{"compound": "bulk SnO₂ (P42/mnm) in which Mn substitutes for 4.17 mol% of the Sn (dopant density 1.1×10²¹ cm⁻³)", "system": "periodic dopants in the neutral charge state, lattice vectors of the r2SCAN-relaxed undoped host, spin-orbit effects omitted", "method": "r²SCAN", "remark": "not checked against measurements", "Mn character of the CBM [%]": 2.4, "CBM spin splitting (minority − majority) [eV]": 0.018}
{"compound": "baddeleyite-type hafnium oxide", "system": "lutetium-tin pair (Lu_Hf–Sn_Hf), charge 0, spin 1/2, about C1 symmetry, nucleus: Lu with 7 O at 2.13 to 2.39 Å, part of the defect, 4.5 Å from the atom with the most spin", "method": "r2SCAN on HSE06 geometries", "Voronoi atomic spin population ρ [electrons]": 0.015}
{"compound": "hydroxylated wurtzite ZnO(0001), with 5.6 bridging OH per nm²", "system": "ordered monolayer of the silanetriol C8H20O3Si (O-H* + R-Si(OH)3 → O-Si(OH)2R* + H2O, R = octyl), 3.7 molecules per nm², 2 per cell", "method": "optB88-vdW on rev-vdW-DF2 geometries", "remark": "not checked against measurements; the polar slab has an unscreened field; the silanes aren't cross-linked; protons moved, so the layer isn't quite the equation's product; includes a rearrangement of the surface", "monolayer formation energy per molecule from the uncoated substrate and the vapor (negative values favorable) [eV]": -2.42}
{"compound": "La-doped antipolar orthorhombic Pbca ZrO₂ with 6.25% La on the cation sites and 1.56% charge-compensating O vacancies on the O sites", "system": "in-plane lattice fixed to the polar phase's (111) plane at +1% biaxial strain, most stable orientation of this phase, one Zr₃₀La₂O₆₃ special quasirandom structure", "method": "r2SCAN+rVV10", "CN_eff(La)": 6.6, "average length of bonds to La [Å]": 2.406, "CN_eff(Zr)": 6.7, "average length of bonds to Zr [Å]": 2.154, "CN_eff(O)": 3.3, "average length of bonds to O [Å]": 2.158}
{"compound": "the aqueous cleavage of the Si-B bond of SiH2(OH)-BH3⁻ (a cluster model of boron-doped silicon) by HF2⁻ with NH4⁺", "system": "3 further explicit waters, etchant at 1 mol/L, its parts already together, direct path with no adduct", "method": "ωB97M-V/SMD//B3LYP-D4", "remark": "this method missed its lab check", "ΔG‡ at 25 °C (maximum rise in G from the reactants or any prior minimum) [kJ/mol]": 93.1, "log₁₀(k_TST/s⁻¹) per bond (25 °C, [preassociated etchant] = 1 M)": -3.5}
{"compound": "free-standing (001) slab of antipolar orthorhombic (Pbca) ZrO₂ with 6 cation layers", "system": "indexed on a 10.1 × 5.3 × 5.1 Å cell, bare, doped with 2 N for O and 1 O vacancy per 53 Å² cell, dopants in the second cation layer", "method": "one-shot HSE06 on r2SCAN+rVV10 orbitals and geometries", "remark": "the same calculation in r2SCAN+rVV10 missed its lab check; includes a lasting rearrangement of the host; includes a move of the O vacancy to the surface; the doped film is only metastable with the dopants in the middle; includes a rearrangement of a face with the dopants in the middle", "segregation energy relative to the middle of the film (negative if favorable) [eV per N]": -0.406}
{"compound": "antipolar orthorhombic (Pbca) ZrO2 with La on 12.5% of the cation sites and compensating vacancies on 3.12% of the O sites", "system": "clamped to the polar phase's (111) plane at +2% biaxial strain, in its own lowest orientation, one quasi-random Zr28La4O62 cell", "method": "HSE06 on r2SCAN+rVV10 geometries", "remark": "not checked against measurements", "energy relative to the monoclinic film [meV per formula unit]": -13.7}
{"compound": "amorphous 1:4:1 indium-gallium-zinc oxide", "system": "O atom (bonded to 1 In, 1 Ga and 1 Zn; 2.74 Å from the defect) at an O vacancy holding one H (charge +1; as H on metal; the missing O was bonded to 1 In, 1 Ga and 1 Zn; nearest metals Ga at 1.9 Å, In at 2.1 Å, Zn at 2.2 Å, Ga at 3.5 Å and Zn at 3.6 Å)", "method": "LAK on r2SCAN geometries", "remark": "such values missed their lab check; a learned potential made the glass", "NQCC C_Q for ¹⁷O [MHz]": 4.48}
{"compound": "sphalerite-type cadmium telluride", "system": "phosphorus-hydrogen pair (P_Te–Hᵢ), charge 0, C3v symmetry, atom: the defect's H, with 1 P as neighbours", "method": "r²SCAN", "remark": "the structure may be metastable in r2SCAN", "maximum eigenvalue of the atom's 3×3 on-site Hessian block (all other atoms frozen) [eV/Å²]": 18.8, "second-largest eigenvalue of the single-atom Hessian (all other atoms frozen) [eV/Å²]": 0.87, "lowest eigenvalue of the single-atom Hessian (all other atoms frozen) [eV/Å²]": 0.87, "harmonic zero-point energy difference (H minus D) [meV]": 58}
{"compound": "orthorhombic Hf₀.₅Zr₀.₅O₂(100) film on an amorphous SiO₂ substrate", "system": "Zr atom (bonded to 7 O at 2.10 to 2.27 Å; 2.8 Å from the defect's centre; 4.1 Å into the orthorhombic Hf0.5Zr0.5O2 from the interface) at interstitial H (charge +1; 3.9 Å into the orthorhombic Hf0.5Zr0.5O2 from the interface) in a stack", "method": "HSE06 ΔSCF", "remark": "atoms' shifts narrowly missed their lab check; one small model of the interface; the alloy is an ordered stand-in", "ΔBE Zr 3d vs. the mean reference line in pristine orthorhombic Hf₀.₅Zr₀.₅O₂ [eV]": 0.33}
{"compound": "gaseous Cu(nacnac)(OH2)", "system": "name: aqua(N,N'-dimethyl-2,4-pentanediiminato)copper", "method": "ωB97M-V//ωB97X-D3(BJ)", "remark": "not checked against measurements; the ion is at best metastable", "anion vertical detachment energy (anion consists of loosely bound fragments) [eV]": 0.32}
{"compound": "amorphous In-Ga oxide (In:Ga = 1:1)", "system": "13 O atoms (those within 4 Å of the defect) at interstitial H (charge -1; as H on metal; nearest metals Ga at 1.5 Å, Ga at 1.7 Å, Ga at 2.9 Å, In at 3.0 Å and In at 3.3 Å)", "method": "r²SCAN", "remark": "not checked against measurements; a learned potential made the glass; usually not the lowest form at this charge; without the cell's charged background, about 0.2 eV higher per unit of positive charge", "mean initial-state ΔE_B(O 1s) relative to the same atoms with no defect [eV]": -0.06}
{"compound": "gaseous Ru(NH2)(hfac)(CO)2⁻", "system": "doublet, anion of: amidodicarbonyl(hexafluoroacetylacetonato)ruthenium", "method": "ωB97X-D3(BJ)", "O–Ru–O angle [degrees]": 82}
{"compound": "dissociation HCHO* → CH₂* + O* on the Mo(110) surface precovered with 1.1 toluene molecules per nm²", "system": "1.75 nm² surface supercell", "method": "RPBE//rev-vdW-DF2", "remark": "not checked against measurements", "reaction energy relative to isolated adsorbed species, without coadsorbate interactions [eV]": -1.45}
{"compound": "CH₄/InAs(110) adsorption system with a bare substrate", "system": "0.64 intact molecules per nm²", "method": "RPBE-D3//r2SCAN+rVV10", "remark": "the same calculation in r2SCAN+rVV10 missed its lab check", "binding energy to the surface (negative if bound) [eV]": -0.15}
{"compound": "hydrogenated amorphous silicon-carbon alloy (a-SiC:H) with 42 at.% H (model composition Si₄₀C₄₄H₆₀)", "system": "reaction Si-H + HBr → Si-Br + H2 of one molecule with one Si-H bond, single site chosen for low TS energy, bond length: 1.5 Å, attacked Si coordination: 1 H + 3 C, leaving H coordination: 1 Si", "method": "r2SCAN+rVV10", "remark": "not checked against measurements; the glass is a bond-switching model", "pre-reaction complex (PRC) formation energy from the free gas molecule and the empty glass host [eV]": -0.30}
{"compound": "ordered Mg₀.₂₅Zn₀.₇₅Se", "space_group": "P-43m", "system": "copper dopant on a magnesium site, atomically ordered alloy", "method": "r2SCAN with HSE06 band edges", "remark": "this method missed its lab check on levels", "ZPL position for electron capture by a center of charge 0 [eV]": 1.64, "relaxation energy for electron capture in charge state 0 [eV]": 0.23, "⟨ħω⟩ (e⁻ capture, initial q = 0) [meV]": 21, "lower-bound estimate of the Huang–Rhys parameter S for electron trapping in charge state 0": 10.8, "classical electron capture barrier for charge state 0 [eV]": 2.18, "free-to-bound emission linewidth at 300 K (electron capture in charge state 0) [eV]": 0.26}
{"compound": "SiH₂Cl on the Ni/Si-terminated (111) surface of NiSi at an initial PF₃ coverage of 2.6 nm⁻²", "system": "1.16 nm² surface supercell", "method": "rev-vdW-DF2", "adsorbate net charge from Bader charge analysis [e]": -0.04, "ΔWF on adsorption [eV]": -0.07, "largest harmonic frequency of the adsorbed species [cm-1]": 2181}
{"compound": "shorted capacitor of wurtzite Al0.67Sc0.33N (0001) on Mo(110) and under Ti-ended TiN(111)", "system": "8 cation planes thick, ordered alloy with zigzag chains of the rarer cation, bcc Mo and rock-salt TiN strained to fit the film, abrupt single-domain model", "method": "LDA on r2SCAN+rVV10 geometries", "remark": "not checked against measurements; the top electrode is strained by up to 5.6%", "Φ_Bn(P↑) − Φ_Bn(P↓), averaged over both interfaces [eV]": 0.33, "net energy change on reversing the polarization from down to up [J/m²]": 0.95}
{"compound": "reaction TiF₄* + H* → TiF₃* + HF* on Si-terminated C54-TiSi₂(111) precovered with 17.6 H per nm²", "system": "1.36 nm² surface supercell", "method": "r2SCAN+rVV10//rev-vdW-DF2", "remark": "the same calculation in rev-vdW-DF2 missed its lab check on clean surfaces' barriers; the layer has a lower arrangement that the search missed; the barrier may be too high, as the path starts above the reactants' lowest state; the surface itself rearranges; the layer rearranges into a higher form than its reference, and a lower one may exist; the search may have missed a lower arrangement of the layer; may include a further rebuilding of the surface; a lower path, on which other bonds change too, may exist; the clean surface's value is doubtful; the barrier may be too low, as DFT didn't follow the whole path; it binds differently on the clean surface", "coverage-induced shift of the transition-state energy from its clean-surface value, both relative to the gas phase [eV]": 1.42}
{"compound": "anatase titanium dioxide", "system": "tin dopant on a titanium site, spin-polarized, total moment 1 μB at charge state +1 and 0 μB at charge state 0", "method": "DD-r2SCAN", "remark": "such barriers missed their lab check, and real ones can be far lower", "electron capture barrier E_b (classical, CCD, initial charge state q = +1) [eV]": 0.69}
{"compound": "amorphous SiO_x (x = 1.5) in a supercell of composition Si₄₄O₆₆", "system": "reaction Si-O + NH3 → Si-NH2 + H-O of one molecule with one Si-O bond, for one representative 1.61 Å Si–O bond, attacked Si coordinated by 4 O, leaving O by 2 Si, Si–O–Si angle 165°", "method": "transition-state theory on r2SCAN+rVV10", "remark": "not checked against measurements; the glass is a bond-switching model; other bonds change too; no tunnelling or back reaction", "log10 of the reaction rate per bond in s⁻¹ at 400 °C, in equilibrium with the gas at 1 bar": -10.5, "log10 of the reaction rate per bond in s⁻¹ at 900 °C, in equilibrium with the gas at 1 bar": -3.8}
{"compound": "Mo(110)/wz-Al₀.₆₇Sc₀.₃₃N(0001)/Mo(110) heterostructure under short-circuit conditions", "system": "8 cation planes thick, ordered alloy with zigzag chains of the rarer cation, bcc Mo strained to fit the film, single domain, with Mg in place of all the outermost cations at its top interface, polarized toward the top interface, at the interface that the polarization points away from", "method": "r2SCAN+rVV10", "remark": "not checked against measurements; an interface reacted", "number of contacts per unit area between film Sc and electrode Mo atoms [per nm²]": 15.7, "min. contact length (film Sc to electrode Mo) [Å]": 2.74, "average Sc(film)–Mo(electrode) contact distance [Å]": 3.28}
{"compound": "reaction RuCp2* → Ru(Cp)* + (Cp)* on Al-terminated RuAl(100) precovered with 6.2 CH3 per nm²", "system": "1.61 nm² surface supercell", "method": "harmonic transition-state theory on r2SCAN+rVV10//rev-vdW-DF2", "remark": "the same calculation in rev-vdW-DF2 missed its lab check on clean surfaces' barriers; the saddle has no imaginary mode on a rigid slab; a lower path may have been missed; DFT didn't follow the whole path; may be too fast, as any rise to the separated fragments isn't counted", "base-10 logarithm of the forward reaction rate constant in s⁻¹ at 200 °C": -12.3, "base-10 logarithm of the forward reaction rate constant in s⁻¹ at 300 °C": -8.0, "base-10 logarithm of the forward reaction rate constant in s⁻¹ at 400 °C": -4.9, "log10 γ (reaction probability per gas-phase collision with the surface, no blocking by the layer, 300 °C)": -18.0}
{"compound": "clean Pt(111) surface", "system": "surface Pt atom (bonded to 9 Pt, and to F of the adsorbate; level with the adsorbate-free surface's top heavy atom) beside the adsorbed product of the step MoF6 → MoF5* + F*, θ = 0.94 nm⁻²", "method": "RPBE ΔSCF on r2SCAN+rVV10 geometries", "remark": "its lab check passed, but had no case like this; the program warned about the relaxation's electronic state; the product may have lower forms", "Pt 4f7/2 binding energy (referenced to the Fermi level, calibrated to one measured line) [eV]": 71.44, "binding energy offset of the platinum 4f7/2 photoemission peak from the substrate's own peak [eV]": 0.37}
{"compound": "formation of ScI₂* and I* from ScI₃* on the Al/Sc-terminated Al₃Sc(111) slab with Al preadsorbed at an areal density of 16.4 nm⁻²", "system": "1.16 nm² surface supercell", "method": "harmonic transition-state theory on rev-vdW-DF2", "remark": "this method missed its lab check on clean surfaces' barriers; the barrier may be too high, as the path starts above the reactants' lowest state; the saddle has no imaginary mode on a rigid slab; the surface itself rearranges; the saddle is mainly another motion than the bond's breaking; may be too fast, as any rise to the separated fragments isn't counted", "log10 of the reactive sticking coefficient at 300 °C": 0.0}
{"compound": "bilayer of α-In2Se3-type In2Te3 (fourfold side down) on α-In2Se3-type In2Te3 (fourfold side up) in AcBbA AbBcA stacking", "system": "stacking notation starts at the bottom, capitals mark anions", "method": "rev-vdW-DF2", "remark": "not checked against measurements; a layer's own planes slip at some shifts, so it may keep its form only by symmetry; sensitive to the choice of valence shells", "energy difference from the AcBbA BcCaB-stacked bilayer [meV per unit cell]": 112.22, "interlayer separation measured between the facing planes of atoms [Å]": 4.153}
{"compound": "the reaction SiClI2* → SiClI* + I* on Sc/Si-terminated ScSi(010) (axes c < a < b)", "method": "rev-vdW-DF2", "remark": "further bonds break past the saddle", "silicon-iodine distance in the activated complex (bond being broken) [Å]": 3.19, "magnitude of the TS imaginary frequency with the slab atoms held fixed [cm-1]": 12, "q_ads(TS), net Bader charge [e]": -1.26, "ZPE difference between transition state and initial state [eV]": 0.00}
{"compound": "ordered Hf₀.₅Zr₀.₅O₂", "space_group": "Pc", "system": "silicon-vacancy pair (Si_Hf–V_O), O site, CN = 2 Hf + 1 Zr, ⟨d⟩ = 2.11 Å, M = 1 μB (q = -1) and 0 μB (q = -2)", "method": "HSE06", "remark": "it has rearranged away from the named sites; such values missed their lab check", "lattice relaxation energy in charge state -1, starting from the relaxed structure of charge state -2 [eV]": 1.01, "Huang–Rhys factor in charge state -1, starting from the geometry of charge state -2": 38, "effective phonon energy at charge -1, -1/-2 configuration coordinate [meV]": 21, "lattice relaxation energy in charge state -2, starting from the relaxed structure of charge state -1 [eV]": 0.91, "Huang–Rhys factor in charge state -2, starting from the geometry of charge state -1": 25, "effective phonon energy at charge -2, -1/-2 configuration coordinate [meV]": 29}
{"compound": "PdCl₂ bulk", "space_group": "Pnnm", "system": "etch reaction PdCl2(s) + 2 N2H4(g) → PdCl2(N2H4)2(g)", "method": "RPBE//r2SCAN+rVV10", "remark": "only r2SCAN+rVV10 has a lab check's verdict", "overall reaction energy, normalised to the number of atoms removed [eV]": -1.64}
{"compound": "NbF₄I + HI → NbF₃I₂ + HF (gas-phase protonolysis)", "method": "ωB97X-D3(BJ)", "298 K reaction entropy at 1 bar [J/(mol K)]": -6.5, "zero-point energy correction to the reaction enthalpy [kJ/mol]": 5.8}
{"compound": "reaction Al(dmap)(CH3)2* → Al(CH3)2* + dmap* on Ni(111)", "system": "dmap: 1-dimethylamino-2-propoxide", "method": "harmonic transition-state theory on RPBE//rev-vdW-DF2", "remark": "a pose with a barely broken bond is lower; only an estimate, as no saddle converged; further bonds break past the saddle; the reactant is unbound in this method, so this means little", "base-10 logarithm of the forward reaction rate constant in s⁻¹ at 200 °C": -5.1, "base-10 logarithm of the forward reaction rate constant in s⁻¹ at 300 °C": -2.0, "base-10 logarithm of the forward reaction rate constant in s⁻¹ at 400 °C": 0.1}